First-principles data

* zircon-type ScAsO4(110) slab, 7.2 Å film: DFT-LDA calculated band gap 2.9 eV